DFT results

The neutral point defect V_O in SrLa3Al2Ir2O12 (No. 1) was studied in r²SCAN, where its vacancy-induced change in total magnetic moment equals -0.21 μB.